crystal	symmetry	system	method	ΔH_f [eV per atom]	experiment
BaPd5Ge3	Cmcm	no spin	r2SCAN meta-GGA	-0.65	-
Li6 O5 Pb2	C2/m	-	r2SCAN meta-GGA	-1.72	-
ferrous oxide	P2_1/c	-	r²SCAN+U	-1.38	FeO (Fm-3m): formation enthalpy -266.52 kJ/mol, or -1.3811 eV/atom (298 K)
Rb2CdCl4	I4/mmm	-	r2SCAN meta-GGA	-1.90	-
calcium peroxide	Pnma	-	r2SCAN meta-GGA	-2.13	CaO2 (CaC2 type, I4/mmm): formation enthalpy -157.5 kcal/mol (298 K)
Ag5(AsO4)2	P-4	-	r2SCAN meta-GGA	-0.74	-
Ga1 Mn1 O5 Sr2	P1	-	r2SCAN meta-GGA	-2.57	-
arsenic(III) fluoride	Pnma	-	r²SCAN+D4	-2.28	-
As1 Eu1 Rh1	I4_1md	-	r2SCAN meta-GGA	-1.05	-
K2MgCdF6	P4/mmm	-	r2SCAN meta-GGA	-3.12	-
InTaOBr4	C2	-	HSE06+D3	-1.29	-
Cu2 Ge1 Mg1 Se4	Pmn2_1	-	r2SCAN meta-GGA	-0.58	-